First-principles data

KTlReF6 (P-31c) / DFT (r2SCAN) / calculated minimum direct energy gap 2.92 eV / calculated Eg^SOC 2.10 eV
SmCoAsO (P4/nmm, tetragonal) / hybrid DFT (HSE06) (remark: 4f moments left out) / max abs(m) in Co atomic spheres 0.79 Bohr magnetons
Pt2TiS6 (C2/m) / r2SCAN+rVV10 / energy above the hull (EAH) 49 meV per atom / cohesive energy 4.71 eV atom⁻¹ / crystallographic density Dx 5.88 g/cm^3 / SOC-corrected formation energy -0.755 eV atom⁻¹
C₉H₁₅F₃O₃ (P6₃, hexagonal) / r2SCAN+rVV10 / conduction-band effective mass parallel to the ab plane 1.2 m_0 / effective mass of electrons along the crystallographic c axis 1.1 m_0
RbLiNpBr₅ (C2/c, monoclinic) / r2SCAN+rVV10 / density of states effective mass for electrons 22 m_0 / effective density of states in the conduction band at 300 K 2.5e+21 cm^-3 / energy offset of the next same-spin conduction band 0.06 eV / valence-band hole effective mass 15 m_0 / mh* (DOS) 13 m_0 / effective density of states in the valence band at 300 K 1.2e+21 cm^-3
Y₅Si₂As₂ (Cmce, orthorhombic) / DFT (r2SCAN) / DOS at the Fermi level 0.71 per eV per atom
Cs₂TlBiO₄ (I-4, tetragonal) / DFT (r2SCAN) / E_f -1.20 eV atom⁻¹
Ba₃Fe₂O₇ (I4/mmm, tetragonal) / r2SCAN+U / plasma frequency ωp 2.10 eV / root-mean-square Fermi velocity 3.41 ×10⁵ m/s / ρλ 52.6 ×10⁻¹⁶ Ω m² / lowest plasma frequency ωp 0.67 eV / maximum Drude plasma frequency 2.53 eV / best-axis ρλ 38.3 ×10⁻¹⁶ Ω m²
YAg₂Al₅ (Immm, orthorhombic) / DFT (r2SCAN) / free-carrier plasma energy without interband screening 4.78 eV / smallest principal Drude plasma energy ħω_p 3.98 eV / energy of the lowest-lying plasmon 14.15 eV / negative of the ratio of the real to the imaginary part of the permittivity at 633 nm 0.07 / αs (opaque sample) 35 % / visible light transmittance of a 10 nm film 12 %
Y₆AsTe₂Se₃ (C2/m, monoclinic) / r2SCAN+rVV10 / single-crystal elastic constant C11 124 GPa / single-crystal elastic constant C12 42.0 GPa / single-crystal elastic constant C13 59.1 GPa / single-crystal elastic constant C22 122 GPa / single-crystal elastic constant C23 58.4 GPa / single-crystal elastic constant C33 114 GPa
Ag₂HfTi₂S₆ (P-31m, trigonal) / DFT (r2SCAN) / maximum local spin magnetic moment μ_spin within a sphere 0.63 Bohr magnetons
Pd₅RhTe₁₂ (C2/m, monoclinic) / r2SCAN+rVV10 / ρλ figure of merit along the worst transport axis 33.1 ×10⁻¹⁶ Ω m²
Sc₂IrIn₈ (P4/mmm, tetragonal) / DFT (r2SCAN) / reflectance dip wavelength 390 nm / R_min at the reflectivity dip 54 %
K₃Na₂PuO₆ (C2/m, monoclinic) / DFT (r2SCAN) / volume 15.3 Å³ per atom
Hf2Ti4Al3N3 (C2/c) / DFT (r2SCAN) / DOS at the Fermi level 0.43 per eV per atom
Eu2HI2F (P-4m2) / hybrid DFT (HSE06) / calculated minimum direct energy gap 3.05 eV / calculated Eg^SOC 2.70 eV
Ca2FeMoO6 (C2/m) / r2SCAN+U / site-averaged Fe spin moment (incl. induced contributions) 4 Bohr magnetons
natrochalcite-type NaCo₂Mo₂O₁₀H₃ / r2SCAN+U / maximum local spin magnetic moment μ_spin within a sphere 2.62 Bohr magnetons / energy difference E_non-AM − EAM between the most stable non-altermagnetic and altermagnetic orders -0.9 meV per magnetic atom
Fe₃Ni₂Rh₃ (Immm, orthorhombic) / DFT (r2SCAN) / Fe 3d PDOS per atom integrated over occupied states 6.4 / mean energy of the filled iron 3d states measured from the Fermi level -3.94 eV / Ni 3d PDOS per atom integrated over occupied states 8.8 / mean energy of the filled nickel 3d states measured from the Fermi level -2.25 eV / Rh 4d PDOS per atom integrated over occupied states 8.4 / mean energy of the filled rhodium 4d states measured from the Fermi level -3.22 eV
Sr₂TmNbO₆ (Imm2, orthorhombic) / DFT (r2SCAN) / magnitude of e²qQ/h at the Nb site 2.86 MHz / highest zero-field quadrupole resonance frequency of the Nb nuclei 0.475 MHz
CuAu₅Ga₄ (C2/m, monoclinic) / DFT (r2SCAN) / free-carrier plasma energy without interband screening 6.00 eV / smallest principal Drude plasma energy ħω_p 5.60 eV / energy of the lowest-lying plasmon 11.59 eV / negative of the ratio of the real to the imaginary part of the permittivity at 633 nm 0.92 / αs (opaque sample) 24 % / visible light transmittance of a 10 nm film 21 %
Ti2Fe2Co2InGa (P-4m2) / DFT (r2SCAN) / NN Co–Ga separation 2.55 Å / NN Ti–Co separation 2.55 Å / NN Ti–Fe separation 2.56 Å / NN Fe–In separation 2.63 Å
TiV3Pd12 (P4/mmm) / DFT (r2SCAN) / NN V–Pd separation 2.71 Å / closest Pd–Pd contact distance 2.74 Å / NN Ti–Pd separation 2.74 Å
KNiPaO₄ (Imma, orthorhombic) / r2SCAN+U / E_f -2.59 eV atom⁻¹